Calculated properties

Pca2_1 HfO2 (001) slab in vacuum (6 cation layers), polar c axis, 1×2 supercell, 2 OH⁻ adsorbed on the positive surface and as many H⁺ on the negative, 2 Nd substituting for Hf and 1 O vacancy, all per 52 Å² cell, dopants in the central layers by one-shot HSE06 on r2SCAN+rVV10 orbitals and geometries (remark: not checked against measurements; the doped film is only metastable) -> solution energy (taking up hexagonal Nd2O3 and giving off monoclinic HfO2) -0.120 eV per Nd